1. bare monoclinic-phase ZrO$_{2}$ ($\bar{1}$11) substrate, Sn atom (bonded to 4 N, and to 2 O of the surface) of intact adsorbed Sn(NMe2)4, θ = 0.75 nm⁻²: HSE06 ΔSCF on r²SCAN+rVV10 geometries (remark: not checked against measurements) Sn 3d5/2 XPS shift relative to Sn bonded to 4 N in tetrakis(dimethylamido)tin vapor -0.56 eV